First-principles data

When Ga4AlSb5 (space group I-4) is calculated with DFT-LDA, the single-crystal elastic constant C13 is 40.16 GPa, the single-crystal elastic constant C33 is 88.61 GPa, the single-crystal elastic constant C44 is 42.86 GPa, the ν (Hill average) is 0.248, the empirically predicted hardness H_V is 5.148 GPa and the longitudinal sound velocity v_l (polycrystalline) is 4.323 km/s. We ran GGA-PBEsol on CsLi2P (cesium lithium phosphide) (space group R-3m, no. 166) and found that its single-crystal elastic constant C13 is 0.39 GPa, its single-crystal elastic constant C33 is 44.45 GPa, its single-crystal elastic constant C44 is 4.97 GPa and its ν (Hill average) is 0.231. When MgCdSn2P4 (space group I-4) is calculated with r²SCAN, the single-crystal elastic constant C13 is 51.75 GPa, the single-crystal elastic constant C33 is 88.33 GPa, the single-crystal elastic constant C44 is 42.26 GPa, the ν (Hill average) is 0.294, the longitudinal sound velocity v_l (polycrystalline) is 5.066 km/s and the polycrystalline transverse sound velocity is 2.736 km/s. When CsK2I3 (cesium potassium iodide) (space group P-3m1, no. 164) is calculated with vdW-DF2, the single-crystal elastic constant C13 is 9.78 GPa, the single-crystal elastic constant C33 is 16.74 GPa, the single-crystal elastic constant C44 is 9.90 GPa, the ν (Hill average) is 0.289, the longitudinal sound velocity v_l (polycrystalline) is 2.452 km/s and the polycrystalline transverse sound velocity is 1.336 km/s. We ran DFT-LDA on Pb2TeBr2 (space group R-3m) and found that its single-crystal elastic constant C13 is 17.41 GPa, its single-crystal elastic constant C33 is 27.72 GPa, its single-crystal elastic constant C44 is 13.09 GPa and its ν (Hill average) is 0.289. We ran optB88-vdW on Ba4CaSe5 (space group R-3m) and found that its single-crystal elastic constant C13 is 28.17 GPa, its single-crystal elastic constant C33 is 64.79 GPa, its single-crystal elastic constant C44 is 32.68 GPa, its ν (Hill average) is 0.247, its longitudinal sound velocity v_l (polycrystalline) is 3.927 km/s and its polycrystalline transverse sound velocity is 2.276 km/s. We ran GGA-PBEsol on CaCu2Al (space group R-3m) and found that its single-crystal elastic constant C13 is 20.04 GPa, its single-crystal elastic constant C33 is 80.22 GPa, its single-crystal elastic constant C44 is 18.37 GPa, its Drude ħω_p (rms average over x, y and z) is 6.501 eV, its ω_p (basal plane) is 7.379 eV and its unscreened plasma frequency along c is 4.231 eV. We ran GGA-PBEsol on CaVMnP2 (calcium vanadium manganese phosphide) (space group I-4m2, no. 119) and found that its single-crystal elastic constant C13 is 59.09 GPa, its single-crystal elastic constant C33 is 63.89 GPa, its single-crystal elastic constant C44 is 69.56 GPa, its max. atomic spin moment m_s is 2.077 μB, its ν (Hill average) is 0.254 and its longitudinal sound velocity v_l (polycrystalline) is 5.508 km/s.